| crystal | system | theory | remark | result |
|---|---|---|---|---|
| H2(ads) on Ru(10-15) with an initial acetylacetonate coverage of 2.4 per nm² | 1.69 nm² cell, acac: acetylacetonate | optB88-vdW//rev-vdW-DF2 | the same calculation in rev-vdW-DF2 missed its lab check on clean surfaces; it may split as it lands | E_ads (negative if bound) -0.45 eV |
| SiH2I2 on the Si/Ti-terminated (0001) surface of Ti5Si3 | - | rev-vdW-DF2 | this method missed its lab check; the program warned about an electronic state; an adsorbate has partly split; some starts fell apart, so it may be short-lived | E_ads (negative if bound) -3.17 eV; formation energy relative to HI(g), SiH4(g) and H2(g) -4.50 eV |
| Sc(Me-amd)Cp2 adsorbed on Al/Sc-terminated Al3Sc(111) precovered with 2.0 Me-amd per nm² | 2.03 nm² cell, Me-amd: N,N'-dimethylacetamidinate | optB88-vdW//rev-vdW-DF2 | the same calculation in rev-vdW-DF2 missed its lab check on clean surfaces | E_ads (negative if bound) -1.10 eV |
| CoCp(CO)2 adsorbed on bare MgO(100) | molecular adsorbate, areal density 0.71 nm⁻² | RPBE-D3//r2SCAN+rVV10 | not checked against measurements | adsorption energy E_ads (negative = exothermic) -0.72 eV |
| BCl3 on fluorinated α-Al2O3(0001) (5.1 terminal and 5.1 bridging F per nm²) | molecular adsorbate, areal density 0.73 nm⁻² | rev-vdW-DF2//r2SCAN+rVV10 | not checked against measurements; at best metastable, as a reacted form is lower in r2SCAN+rVV10 | adsorption energy E_ads (negative = exothermic) -0.33 eV |
| WCl5 adsorbate on a tetragonal WSi2(112) slab with Si termination and a pre-existing H adlayer of 7.2 atoms nm⁻² | cell cross-section 1.24 nm^2 | rev-vdW-DF2 | this method missed its lab check on clean surfaces; the layer rearranges into a higher form than its reference, and a lower one may exist | E_ads (negative if bound) -1.80 eV; adsorption energy difference from the bare surface (positive if weaker) 1.10 eV |
| octafluorocyclobutane adsorbed on chlorinated rutile TiO2(110), with 2.6 terminal Cl and 2.6 bridging Cl per nm² | coverage 0.87 per nm², intact | ωB97M-V//r2SCAN+rVV10 | not checked against measurements; depends on the slab's thickness | adsorption energy E_ads (negative = exothermic) -0.72 eV |
| CF2 on 4H-polytype SiC(000-1) whose top C atoms each carry one H | molecular adsorbate, areal density 1.02 nm⁻² | rev-vdW-DF2//r2SCAN+rVV10 | not checked against measurements; at best metastable, as a reacted form is lower in r2SCAN+rVV10 | adsorption energy E_ads (negative = exothermic) -0.14 eV |